DFT results

crystal; case; theory; remark; ΔE vs. stoichiometric interface (ref. O₂, 0 K, no correction) [eV per O added]
ferroelectric orthorhombic (Pca2_1) Hf₀.₅Zr₀.₅O₂(111) sandwiched between short-circuited Ir(111) electrodes; 6 cation planes thick, ordered alloy, fcc Ir strained to fit the film, abrupt single-domain model, polarization counted from cubic fluorite, with 1 O added for each outermost cation at its top interface, polarized toward the top interface; RPBE on r²SCAN+rVV10 geometries; "not checked against measurements; includes any change in the interface's reconstruction"; -1.25